DFT results

B2 TiZn [Pm-3m] was studied in r²SCAN, where its G_VRH equals 55.07 GPa, its Hill-averaged Young's modulus equals 144.2 GPa, its elastic stiffness constant C11 equals 151.2 GPa, its elastic stiffness constant C12 equals 113.0 GPa, its elastic stiffness constant C44 equals 107.9 GPa and its isotropic Poisson ratio (VRH) equals 0.309.

Within rigid-ion Morse (force field), SnGe₂SiO₈ [Cmm2] is found to have a G_VRH of 144.2 GPa and a Hill-averaged Young's modulus of 367.2 GPa.

TaCoCu [Cmcm] was studied in EAM (force field), where its G_VRH equals 59.32 GPa, its Hill-averaged Young's modulus equals 159.8 GPa, its isotropic Poisson ratio (VRH) equals 0.347, its polycrystalline P-wave velocity equals 4.452 km/s, its polycrystalline shear wave velocity equals 2.155 km/s and its Debye temperature (elastic) equals 305.5 K.

MnCoPt2 [Pmmm] was studied in PET-OMat-S (machine-learned potential), where its G_VRH equals 122.5 GPa and its Hill-averaged Young's modulus equals 308.7 GPa.

Within MACE-MPA-0 (machine-learned potential), tetragonal LLTO (LiLaTi₂O₆) is found to have a G_VRH of 87.00 GPa, a Hill-averaged Young's modulus of 226.5 GPa, an elastic stiffness constant C11 of 331.5 GPa, an elastic stiffness constant C12 of 101.3 GPa, an elastic stiffness constant C13 of 133.2 GPa and an elastic stiffness constant C33 of 314.6 GPa.

Sc6C5N [C2/m] was studied in PET-OMat-S (machine-learned potential), where its G_VRH equals 62.01 GPa and its Hill-averaged Young's modulus equals 166.0 GPa.

rock-salt SnP [Fm-3m] was studied in PET-OMat-S (machine-learned potential), where its G_VRH equals 40.94 GPa, its Hill-averaged Young's modulus equals 101.7 GPa, its elastic stiffness constant C11 equals 148.3 GPa, its elastic stiffness constant C12 equals 24.49 GPa, its elastic stiffness constant C44 equals 30.85 GPa and its isotropic Poisson ratio (VRH) equals 0.242.

Within PBEsol, ordered Si₀.₅Ge₀.₅ [Imm2] is found to have a G_VRH of 55.81 GPa and a Hill-averaged Young's modulus of 136.4 GPa.